Mg2 Rh3 Sc1 [P-3m1] was studied in r²SCAN, where its mean Bader charge (Sc) equals 1.56 e, its mean Bader charge (Mg) equals 1.58 e and its mean Bader charge (Rh) equals -1.57 e. Within r²SCAN, Cm5Nb2O12 [C2/m] is found to have a distance to the next valence band of its spin of 1.14 eV. Cu2 Sc1 Zn1 [Fm-3m] was studied in r²SCAN, where its colour CIELAB (L*) equals 79, its colour CIELAB (a*) equals 13, its colour CIELAB (b*) equals 26 and its colour CIELAB (C*) equals 29. 3R-CaSi2 [R-3m] was studied in r²SCAN, where its permittivity at 633 nm (ε1) equals 17 and its permittivity at 633 nm (ε2) equals 7.1. Within r²SCAN+rVV10, CsGaSe3 [P21/c] is found to have an elastic constant (C44) of 8.5 GPa, an elastic constant (C55) of 5.1 GPa, an elastic constant (C66) of 11.5 GPa, an elastic constant (C15) of 2.2 GPa, an elastic constant (C25) of 1.3 GPa and an elastic constant (C35) of -4.9 GPa. Within r²SCAN+rVV10, C8H13I2NO [P21] is found to have a quadrupole coupling size (N) of 1.10 MHz and a highest NQR line (N) of 1.08 MHz. Within r²SCAN, Mn2 Sc1 [Cmcm] is found to have a shear modulus of 60.1 GPa, a Young's modulus of 139 GPa, a Poisson ratio of 0.15, a density of 5.12 g/cm³, a hydrostatic bulk modulus of 66.0 GPa and a universal anisotropy index of 0.09. Within r²SCAN, Al2 La6 Sn1 [Immm] is found to have a nearest neighbours (Al–Al) of 2.63 Å, a nearest neighbours (La–Al) of 3.17 Å and a nearest neighbours (La–Sn) of 3.39 Å. KMgH3 [Pm-3m] was studied in r²SCAN, where its electron density of states mass equals 0.37 m_e, its effective density of conduction states at 300 K equals 5.7e+18 per cm³, its distance to the next conduction band equals 2.99 eV, its hole mass equals 0.76 m_e, its hole density of states mass equals 1.8 m_e and its effective density of valence states at 300 K equals 5.9e+19 per cm³. MnAl6Si2 [P-62m] was studied in r²SCAN, where its shear modulus equals 51.8 GPa, its Young's modulus equals 131 GPa, its Poisson ratio equals 0.26, its density equals 3.27 g/cm³, its hydrostatic bulk modulus equals 88.9 GPa and its universal anisotropy index equals 0.21. Ag2 Au1 Zn2 [Immm] was studied in r²SCAN, where its resistivity times mean free path along worst axis equals 12.3 ×10⁻¹⁶ Ω m². Within r²SCAN, La1 Mn2 Si2 Y1 [P4mm] is found to have a field gradient Vzz (Mn) of -0.27 ×10²¹ V/m², a field gradient's asymmetry (Mn) of 0.84, a quadrupole coupling size (Mn) of 2.16 MHz and a highest NQR line (Mn) of 0.587 MHz. Within r²SCAN, Cu16 Mg6 Si7 [Fm-3m] is found to have an elastic constant (C11) of 195 GPa, an elastic constant (C12) of 86.6 GPa and an elastic constant (C44) of 72.9 GPa. Ag2 Au9 Ba1 [R-3m] was studied in r²SCAN, where its energy of formation equals -0.23 eV per atom. Within r²SCAN, Al9 Ca2 Pt3 [Cmcm] is found to have an interband ε2 (3 eV) of 23 and an interband ε2 (5 eV) of 7.2. Within r²SCAN, Cr1 Fe2 Zn1 [Cmm2] is found to have a mean Bader basin volume (Cr) of 11.6 Å³, a mean Bader basin volume (Fe) of 11.8 Å³ and a mean Bader basin volume (Zn) of 12.7 Å³. La4GeSbTe2 [P2/m] was studied in r²SCAN+rVV10, where its volume equals 33.4 Å³ per atom. Within r²SCAN, Cd1 S3 Zn2 [Cc] is found to have a mean Bader basin volume (Cd) of 19.9 Å³, a mean Bader basin volume (Zn) of 13.3 Å³ and a mean Bader basin volume (S) of 27.1 Å³. Sc2CuSb4 [P-4m2] was studied in r²SCAN, where its absorption of a small sphere in water (400 to 700 nm) equals 14 μm²/μm³ and its absorption of a small sphere in water (700 to 1350 nm) equals 5.4 μm²/μm³. Al4 Pd2 Y3 [C2/m] was studied in r²SCAN, where its permittivity at 633 nm (ε1) equals -6.7 and its permittivity at 633 nm (ε2) equals 15. Cl2 Pb3 Te2 [C2/m] was studied in r²SCAN+rVV10, where its mean Bader charge (Pb) equals 0.96 e, its mean Bader charge (Te) equals -0.74 e and its mean Bader charge (Cl) equals -0.70 e. Within r²SCAN, O5 Pb1 U1 Zn1 [C2/c] is found to have an energy of formation of -2.37 eV per atom. Ag5 In1 [Amm2] was studied in r²SCAN, where its unscreened plasma energy of free electrons equals 7.13 eV, its least unscreened plasma energy over polarisations equals 6.78 eV, its lowest plasmon equals 7.58 eV, its plasmonic quality −ε1/ε2 at 633 nm equals 2.0, its sunlight absorbed by an opaque piece equals 16 % and its daylight through a 10 nm film equals 33 %. Within r²SCAN, La1 Y8 [Fmm2] is found to have an electrons outside the atoms per formula unit of 0.43.